First-principles data

| formula | system | functional | remark | harmonic vibrational wavenumber ν̃ [cm⁻¹] |
|---|---|---|---|---|
| Q³ α-cristobalite SiO2(101) surface (4.9 SiOH nm⁻²) | gain peak (mostly the O-H stretch of OH bonded to B and Hf) in the infrared difference spectrum (after less before, reacting groups only, field normal to the surface, 20 cm-1 line width) of the step B-O-H* + HfCl4 → B-O-HfCl3* + HCl (earlier: BCl3 binds at O-H and loses Cl as HCl, then H2O replaces the grafted group's Cl with OH, releasing HCl (twice)), 1.6 nm² cell | r2SCAN+rVV10 | such values missed their lab check in r2SCAN+rVV10; the product may have lower forms | 3768 |